DFT results

amorphous InGaZnO4, O atom (bonded to 2 In and 2 Zn; to 2 In and 1 Zn without the defect; 2.55 Å from the defect) at an O vacancy holding two H (charge 0; as two H on metals; the missing O was bonded to 1 Ga and 3 Zn; nearest metals Zn at 1.7 Å, Zn at 1.9 Å, Zn at 2.5 Å, Ga at 3.1 Å and In at 3.4 Å) by DFT-r2SCAN (remark: such values missed their lab check; a learned potential made the glass) → quadrupole coupling C_Q of ¹⁷O -3.80 MHz, field-gradient asymmetry η 0.51
In-Ga-O in the amorphous phase (In:Ga at. ratio 1:2), O atom (bonded to 3 In and 1 Ga; 3.49 Å from the defect) at interstitial H (charge -1; as a hydroxyl; nearest metals Ga at 2.3 Å, Ga at 2.6 Å, Ga at 2.7 Å, In at 2.8 Å and Ga at 3.1 Å) by DFT-r2SCAN (remark: such values missed their lab check; a learned potential made the glass; metals trap two of the electrons, and in HSE06 such forms are almost never as stable as charge +1; includes a lasting rearrangement of the glass) → quadrupole coupling C_Q of ¹⁷O 2.65 MHz, field-gradient asymmetry η 0.51
amorphous oxide with a metal composition of In:Ga:Zn = 4:1:1, O atom (bonded to 3 In; 3.09 Å from the defect) at an O vacancy holding two H (charge 0; as two H on metals; the missing O was bonded to 3 In and 1 Zn; nearest metals In at 2.1 Å, In at 2.1 Å, In at 2.1 Å, In at 3.3 Å and In at 3.8 Å) by LAK on r2SCAN geometries (remark: such values missed their lab check; a learned potential made the glass; includes a lasting rearrangement of the glass) → quadrupole coupling C_Q of ¹⁷O 2.38 MHz
amorphous oxide with a metal composition of In:Ga:Zn = 2:2:1, O atom (bonded to 1 In and 2 Zn at 1.94 to 2.04 Å), defect-free quenched configuration #8 by HSE06 on r2SCAN geometries (remark: such values missed their lab check; a learned potential made the glass) → quadrupole coupling C_Q of ¹⁷O 4.90 MHz
Ga-Zn-O in the amorphous phase (Ga:Zn at. ratio 1:1), O atom (bonded to 1 Ga and 2 Zn at 1.81 to 1.93 Å), defect-free quenched configuration #1 by r2SCAN with semicore states (remark: such values missed their lab check; a learned potential made the glass) → quadrupole coupling C_Q of ¹⁷O 4.80 MHz
amorphous In-Zn oxide (In:Zn = 1:3), O atom (bonded to 4 Zn; 3.06 Å from the defect) at an O vacancy (charge +2; the missing O was bonded to 2 In and 1 Zn; nearest metals In at 2.3 Å, Zn at 2.3 Å, In at 2.7 Å, Zn at 2.8 Å and Zn at 2.9 Å) by LAK on r2SCAN geometries (remark: such values missed their lab check; a learned potential made the glass) → quadrupole coupling C_Q of ¹⁷O 1.72 MHz
amorphous oxide with a metal composition of In:Ga:Zn = 1:1:2, O atom (bonded to 2 Ga and 1 Zn at 1.84 to 1.97 Å), defect-free quenched configuration #6 by r2SCAN with semicore states (remark: such values missed their lab check; a learned potential made the glass) → quadrupole coupling C_Q of ¹⁷O 5.68 MHz
amorphous oxide with a metal composition of In:Ga:Zn = 3:1:1, O atom (bonded to 2 In and 1 Ga; to 3 In and 1 Ga without the defect; 3.28 Å from the defect) at interstitial H (charge -1; as a hydroxyl; nearest metals In at 2.7 Å, In at 2.7 Å, In at 2.9 Å, In at 3.0 Å and Ga at 3.0 Å) by LAK on r2SCAN geometries (remark: such values missed their lab check; a learned potential made the glass; metals trap two of the electrons, and in HSE06 such forms are almost never as stable as charge +1) → quadrupole coupling C_Q of ¹⁷O 5.48 MHz
In-Zn-O in the amorphous phase (In:Zn at. ratio 1:2), O atom (bonded to 1 In and 3 Zn; 2.51 Å from the defect) at an O vacancy (charge 0; the missing O was bonded to 2 In and 3 Zn; nearest metals Zn at 2.0 Å, In at 2.0 Å, Zn at 2.1 Å, In at 2.2 Å and Zn at 2.5 Å) by DFT-r2SCAN (remark: such values missed their lab check; a learned potential made the glass; it may ionize in a larger cell) → quadrupole coupling C_Q of ¹⁷O -1.62 MHz, field-gradient asymmetry η 0.13
amorphous In-Ga-Zn oxide (In:Ga:Zn = 2:1:1), O atom (bonded to 1 In, 1 Ga and 1 Zn; 2.79 Å from the defect) at an O vacancy holding one H (charge -1; as H on metal; the missing O was bonded to 2 In and 1 Ga; nearest metals Ga at 1.5 Å, In at 1.7 Å, In at 2.3 Å, Ga at 3.8 Å and In at 3.9 Å) by LAK on r2SCAN geometries (remark: such values missed their lab check; a learned potential made the glass; metals trap two of the electrons, and in HSE06 such forms are almost never as stable as charge +1) → quadrupole coupling C_Q of ¹⁷O 4.45 MHz
amorphous oxide with a metal composition of In:Ga:Zn = 1:2:1, O atom (bonded to 3 Ga at 1.85 to 2.01 Å), defect-free quenched configuration #3 by HSE06 on r2SCAN geometries (remark: such values missed their lab check; a learned potential made the glass) → quadrupole coupling C_Q of ¹⁷O 5.68 MHz
In-Ga-O in the amorphous phase (In:Ga at. ratio 1:5), O atom (bonded to 1 In and 2 Ga; 3.82 Å from the defect) at an O vacancy (charge 0; the missing O was bonded to 2 In and 2 Ga; nearest metals In at 2.0 Å, In at 2.0 Å, Ga at 2.1 Å, Ga at 2.5 Å and Ga at 3.1 Å) by DFT-r2SCAN (remark: such values missed their lab check; a learned potential made the glass) → quadrupole coupling C_Q of ¹⁷O 5.41 MHz, field-gradient asymmetry η 0.72